Calculated properties

[PET-OMAD-S (machine-learned potential)] rock-salt AgCl (Fm-3m): compression modulus = 53 GPa; vs lab value: bulk modulus 44 GPa
[PET-OMAD-S (machine-learned potential)] Pb₂SnSe₃ (P-3m1): compression modulus = 47 GPa